r²SCAN+rVV10 run on bare TiN(100), N atom (in C9H17N2Zr; bonded to 2 C and Zr, and to Ti of the surface; one of 2 alike) of the adsorbed product of the step ZrCp(NMe2)3 → Zr(C5H5)(NMe2)2* + NMe2*, coverage 0.86 per nm² (remark: the program warned about the relaxation's electronic state; the product may have lower forms) finished: interatomic distance between bonded N and C atoms = 1.46 Å, interatomic distance between bonded N and Zr atoms = 2.22 Å, N–Ti bond length to the surface = 2.25 Å, z − z(top heavy atom of the adsorbate-free surface) = 2.2 Å
r²SCAN+rVV10 run on fluorinated monoclinic HfO₂(-111) surface (18.3 F/nm²), N atom (bonded to 2 C and Sn, and to Hf of the surface; one of 2 alike) of intact adsorbed Sn(NMe2)4, coverage 0.76 per nm² (remark: the surface is metastable, as it has a lower form; a bond of the surface opens) finished: interatomic distance between bonded N and C atoms = 1.49 Å, interatomic distance between bonded N and Sn atoms = 2.14 Å, N–Hf bond length to the surface = 2.38 Å, z − z(top heavy atom of the adsorbate-free surface) = 1.6 Å
r²SCAN+rVV10 run on clean Re(0001) surface, N atom (in C2H6N; bonded to 2 C, and to 2 Re of the surface) of the adsorbed product of the step SiMe3(NMe2) → SiMe3* + NMe2*, coverage 0.95 per nm² (remark: the product may have lower forms) finished: interatomic distance between bonded N and C atoms = 1.47 Å, N–Re bond length to the surface = 2.19 Å, z − z(top heavy atom of the adsorbate-free surface) = 1.8 Å
r²SCAN+rVV10 run on clean Pt(111) surface, N atom (bonded to 2 C and Hf, and to Pt of the surface; one of 2 alike) of intact adsorbed Hf(NMe2)4, coverage 0.94 per nm² finished: interatomic distance between bonded N and C atoms = 1.47 Å, interatomic distance between bonded N and Hf atoms = 2.34 Å, N–Pt bond length to the surface = 2.09 Å, z − z(top heavy atom of the adsorbate-free surface) = 2.3 Å
r²SCAN+rVV10 run on pristine MgO (100) facet, N atom (in a molecule with no bond to the surface; bonded to 2 C and Hf; one of 3 alike) of intact adsorbed HfCp(NMe2)3, coverage 0.71 per nm² finished: interatomic distance between bonded N and C atoms = 1.46 Å, interatomic distance between bonded N and Hf atoms = 2.09 Å, z − z(top heavy atom of the adsorbate-free surface) = 2.7 Å
r²SCAN+rVV10 run on clean Pd(111) surface, N atom (in C6H18N3Ti; bonded to 2 C and Ti, and to Pd of the surface; one of 2 alike) of the adsorbed product of the step Ti(NMe2)4 → Ti(NMe2)3* + NMe2*, coverage 0.95 per nm² (remark: the product may have lower forms) finished: interatomic distance between bonded N and C atoms = 1.46 Å, interatomic distance between bonded N and Ti atoms = 2.01 Å, N–Pd bond length to the surface = 2.23 Å, z − z(top heavy atom of the adsorbate-free surface) = 2.4 Å